Computed values

- half-monolayer (2×1) phase of O in triply coordinated sites on Mo(110), surface Mo atom (bonded to O and 10 Mo, and to C of the adsorbate; 1.1 Å below the adsorbate-free surface's top heavy atom; one of 2 alike) beside reacted AlMe3 (split into C2H6Al (on O) and CH3 (on Mo)), surface coverage 0.89 nm⁻²: r2SCAN ΔSCF on r2SCAN+rVV10 geometries (remark: its lab check passed, but had no case like this; other products may be lower) molybdenum 3d5/2 electron binding energy below the Fermi level after calibration against a single experimental peak 228.16 eV, Mo 3d5/2 BE shift from the substrate signal 0.26 eV, initial-state term of ΔE<sub>B</sub>(Mo 3d5/2) relative to the substrate line 0.35 eV, relaxation contribution to the Mo 3d5/2 chemical shift with respect to the substrate peak -0.09 eV